Calculated properties

formula  space group  functional  refractive index at 589 nm (at 6° from a)  refractive index at 589 nm (nearly perpendicular to the ab plane)  refractive index at 589 nm (along b)
AuSbOSe  P2$_1$  r2SCAN shifted to the HSE06 gap  2.74  2.80  2.83